Calculated properties

crystal, symmetry, case, method, remark, result
Sc4BiSe3, Pmmm, "neutral Bi-on-Se antisite defect (Bi_{Se}) (site 1 of 2), 32-atom cell", DFT (r2SCAN), -, density of electronic states g(E) within roughly 0.4 eV on either side of the Fermi level 0.547 states/eV per atom
NbW2Mo5, I4/mmm, "neutral W monovacancy (V_{W}), 32-atom cell", hybrid DFT (HSE06), -, density of electronic states g(E) within roughly 0.4 eV on either side of the Fermi level 0.483 states/eV per atom
PdSn2, Fm-3m, -, DFT (LDA), doubtful, density of electronic states g(E) within roughly 0.4 eV on either side of the Fermi level 0.395 states/eV per atom
BaO2F, R3m, "S at the O position (S_{O}) (4-fold site), 1 in 16", DFT (PBEsol), -, density of electronic states g(E) within roughly 0.4 eV on either side of the Fermi level 0.611 states/eV per atom
γ-Ti3O5, C2/c, -, GFN1-xTB (tight binding), -, density of electronic states g(E) within roughly 0.4 eV on either side of the Fermi level 1.373 states/eV per atom
Sr3ScIn12, P4/mmm, "Pb at the In position (Pb_{In}) (site 3 of 5), 1 in 24", hybrid DFT (HSE06), -, density of electronic states g(E) within roughly 0.4 eV on either side of the Fermi level 0.428 states/eV per atom
HfNb2Ti3C6, C2/m, -, HSE12s, -, density of electronic states g(E) within roughly 0.4 eV on either side of the Fermi level 0.218 states/eV per atom
ZrTi2N3, P-3m1, "Bi substituting for Zr, 1 in 8", mBEEF, -, density of electronic states g(E) within roughly 0.4 eV on either side of the Fermi level 0.397 states/eV per atom
Ir3Co, C2/m, "Pd at the Ir position (Pd_{Ir}) (next to 3 Co and 9 Ir), 1 in 27", DFT (r2SCAN), -, density of electronic states g(E) within roughly 0.4 eV on either side of the Fermi level 0.961 states/eV per atom; spin polarization near the Fermi level -17.07 %; net spin magnetic moment per cell 16.93 μ_B; maximum site-projected spin moment 1.936 μ_B
W2Co3Pt4, C2/m, -, DFT (PBEsol), -, density of electronic states g(E) within roughly 0.4 eV on either side of the Fermi level 0.874 states/eV per atom; spin polarization near the Fermi level -39.17 %; G_VRH 136.4 GPa; E_Hill 353.7 GPa; maximum site-projected spin moment 1.185 μ_B; Poisson's ratio (Hill) 0.296
CuAl2-type In2Cu, I4/mcm, -, DFT (LDA), -, density of electronic states g(E) within roughly 0.4 eV on either side of the Fermi level 0.373 states/eV per atom
TaAl7, Fm-3m, "Hg substituting for Al (next to 10 Al and 2 Ta), 1 in 56", DFT (PBEsol), -, density of electronic states g(E) within roughly 0.4 eV on either side of the Fermi level 0.609 states/eV per atom
Sr3ScTa2O9, P-3m1, -, hybrid DFT (HSE06), -, density of electronic states g(E) within roughly 0.4 eV on either side of the Fermi level 0.174 states/eV per atom
Sr2Ag3Zn, Fmmm, -, DFT (PBEsol), -, density of electronic states g(E) within roughly 0.4 eV on either side of the Fermi level 0.508 states/eV per atom
ScPd6Sb, P4/mmm, "Ga at the Sb position (Ga_{Sb}), 1 in 4", hybrid DFT (HSE06), -, density of electronic states g(E) within roughly 0.4 eV on either side of the Fermi level 0.260 states/eV per atom
Mo12PtGe3, Pmmm, "Sn at the Ge position (Sn_{Ge}) (site 2 of 2), 1 in 6", hybrid DFT (HSE06), -, density of electronic states g(E) within roughly 0.4 eV on either side of the Fermi level 0.408 states/eV per atom
W2V2S5Te3, P3m1, "neutral W vacancy (next to 6 Te), 36-atom cell", SOGGA11, doubtful, density of electronic states g(E) within roughly 0.4 eV on either side of the Fermi level 0.500 states/eV per atom; spin polarization near the Fermi level -2.11 %; net spin magnetic moment per cell 0.335 μ_B; maximum site-projected spin moment 0.745 μ_B
MgIrP, Pnma, -, r²SCAN+SOC, -, density of electronic states g(E) within roughly 0.4 eV on either side of the Fermi level 0.295 states/eV per atom
alpha-YC2, -, "La at the Y position (La_{Y}), 1 in 8", DFT (PBEsol), -, density of electronic states g(E) within roughly 0.4 eV on either side of the Fermi level 0.265 states/eV per atom
L12 NbRu3, -, "Zr at the Nb position (Zr_{Nb}), 11.1% Zr", HSE12, -, density of electronic states g(E) within roughly 0.4 eV on either side of the Fermi level 0.797 states/eV per atom
AgCu2SnSe4, I-42m, "neutral Sn monovacancy (V_{Sn}), 32-atom cell", DFT (PBEsol), -, density of electronic states g(E) within roughly 0.4 eV on either side of the Fermi level 0.599 states/eV per atom
MoIrO6, P4/mnc, "Os at the Ir position (Os_{Ir}), 1 in 4", HISS, -, density of electronic states g(E) within roughly 0.4 eV on either side of the Fermi level 0.071 states/eV per atom
SrPd2InSi, P4/nmm, "neutral interstitial Pd (Pd_{i}), 30-atom cell", DFT (r2SCAN), -, density of electronic states g(E) within roughly 0.4 eV on either side of the Fermi level 0.475 states/eV per atom
TiNb3CN3, Pm-3m, -, LDA (VWN), -, density of electronic states g(E) within roughly 0.4 eV on either side of the Fermi level 0.467 states/eV per atom